## Nb-Ru-Al compound Nb2Ru3Al (#123), (110) surface, film thickness 4.4 Å
r²SCAN results
density of states within about 0.2 eV of the Fermi level: 0.775 states/eV per atom

## V-Rh compound VRh5 (#65), (010) surface, film thickness 22.5 Å
HSE06 results
density of states within about 0.2 eV of the Fermi level: 0.615 states/eV per atom

## SrYAu2Zn2 (P-3m1), (11-20) surface, 9.1 Å film
vdW-DF2 results
remark: doubtful
density of states within about 0.2 eV of the Fermi level: 0.820 states/eV per atom

## titanium indium sulfide (Ti3InS6) (#148)
r2SCAN+D3(BJ)-ATM results
density of states within about 0.2 eV of the Fermi level: 0.416 states/eV per atom

## lanthanum silver silicide (LaAg2Si2) (#139)
LDA results
density of states within about 0.2 eV of the Fermi level: 0.260 states/eV per atom

## Fe-Co-Pt compound FeCoPt2 (#139), (100) surface, film thickness 5.7 Å
r²SCAN results
density of states within about 0.2 eV of the Fermi level: 0.702 states/eV per atom
spin polarisation near the Fermi level: -59.02 %
largest spin moment on one atom: 3.412 μB

## MoSi3C4 (#8)
PBEsol results
density of states within about 0.2 eV of the Fermi level: 0.354 states/eV per atom
shear modulus (Hill average): 115.1 GPa
Young's modulus (Hill average): 293.2 GPa
Poisson's ratio (Hill average): 0.274
longitudinal speed of sound in a polycrystal: 9.257 km/s
transverse speed of sound in a polycrystal: 5.168 km/s

## gallium(III) antimonide (GaSb), thin (100)-oriented layer, ~14 Å thick, outermost Sb replaced by Bi
HSE06 results
density of states within about 0.2 eV of the Fermi level: 0.356 states/eV per atom

## ruthenium iridium oxide (Ru2IrO6), thin (0001)-oriented layer, approx. thickness: 8 Å, orientation: {111} (parent cubic basis)
r²SCAN results
density of states within about 0.2 eV of the Fermi level: 0.291 states/eV per atom

## W-Ir-Zn compound W4Ir5Zn (#123)
r2SCAN+SOC results
density of states within about 0.2 eV of the Fermi level: 0.421 states/eV per atom

## La-Au-Zn-In compound LaAuZn2In (#119), (100) surface, film thickness 6.5 Å
AM05 results
remark: doubtful
density of states within about 0.2 eV of the Fermi level: 0.771 states/eV per atom

## Ir-Ni-Cu compound IrNiCu2 (#99), (110) surface, film thickness 9.2 Å
PBEsol results
density of states within about 0.2 eV of the Fermi level: 1.268 states/eV per atom

## zirconium oxide (Zr3O2) (#167), (10-11) surface, film thickness 9.2 Å
r2SCAN+D3(BJ) results
density of states within about 0.2 eV of the Fermi level: 0.547 states/eV per atom

## niobium germanide (NbGe), thin (001)-oriented layer, ~10 Å thick, outermost Nb replaced by Mn
r²SCAN results
density of states within about 0.2 eV of the Fermi level: 0.529 states/eV per atom
spin polarisation near the Fermi level: 6.56 %
largest spin moment on one atom: 4.037 μB

## Ru-Ni compound RuNi8 (#139)
HSE06 results
density of states within about 0.2 eV of the Fermi level: 0.324 states/eV per atom
spin polarisation near the Fermi level: -31.17 %
largest spin moment on one atom: 1.939 μB

## Hf-Ni-Ga compound Hf2Ni2Ga (#127), (101) surface, film thickness 11.8 Å
r²SCAN results
density of states within about 0.2 eV of the Fermi level: 0.670 states/eV per atom

## Ru2GeSi (#225)
r²SCAN results
density of states within about 0.2 eV of the Fermi level: 0.168 states/eV per atom
mean Fermi velocity: 9.036 10⁵ m/s

## Ta-W-Mn compound Ta4WMn5 (#123)
HSE06 results
density of states within about 0.2 eV of the Fermi level: 0.229 states/eV per atom

## HfZr2TiTe8 (P2/m), sheet, 1 layer
r2SCAN+SOC results
remark: doubtful
density of states within about 0.2 eV of the Fermi level: 0.223 states/eV per atom

## Zr3ZnO (Cmcm)
LDA results
density of states within about 0.2 eV of the Fermi level: 0.740 states/eV per atom

## Zr6CO2 (P-31m), (10-10) surface, 19.5 Å film
PBEsol results
density of states within about 0.2 eV of the Fermi level: 0.856 states/eV per atom

## RuCoGaGe (F-43m), (110) surface, 6.2 Å film
PBEsol results
density of states within about 0.2 eV of the Fermi level: 0.806 states/eV per atom

## Mo-Pt compound MoPt5 (#65), (010) surface, film thickness 17.7 Å
mBEEF results
density of states within about 0.2 eV of the Fermi level: 1.199 states/eV per atom

## Sr-Tl compound SrTl3, thin (111)-oriented layer, ~8 Å thick, outermost Sr replaced by La
HSEsol results
remark: doubtful: the k-mesh, or the interpolation on it, may be too coarse
density of states within about 0.2 eV of the Fermi level: 0.547 states/eV per atom

## Sr-Zn compound SrZn, thin (001)-oriented layer, ~12 Å thick, outermost Zn replaced by Hg
PBEsol results
density of states within about 0.2 eV of the Fermi level: 0.933 states/eV per atom

## Y-Ga-Sn compound Y6GaSn2 (#189), (10-10) surface, film thickness 21.3 Å
BEEF-vdW results
density of states within about 0.2 eV of the Fermi level: 1.546 states/eV per atom

## LaCoIrGe2 (I-4m2), (100) surface, 6.1 Å film
r²SCAN results
density of states within about 0.2 eV of the Fermi level: 0.550 states/eV per atom

## ruthenium monoboride (RuB) (#194), (10-10) surface, film thickness 9.8 Å
vdW-DF-C09 results
density of states within about 0.2 eV of the Fermi level: 0.420 states/eV per atom

## Zr-In-Al compound Zr2InAl (#119), (100) surface, film thickness 4.1 Å
PBEsol results
density of states within about 0.2 eV of the Fermi level: 0.783 states/eV per atom

## WSeTe (#12), two-dimensional crystal, 1 monolayer
rVV10 results
density of states within about 0.2 eV of the Fermi level: 0.323 states/eV per atom

## Mg2AuSn (P4/mmm), (110) surface, 9.2 Å film
r²SCAN results
remark: doubtful
density of states within about 0.2 eV of the Fermi level: 0.379 states/eV per atom

## BaIrPdIn2 (P4/nmm)
r²SCAN results
density of states within about 0.2 eV of the Fermi level: 0.525 states/eV per atom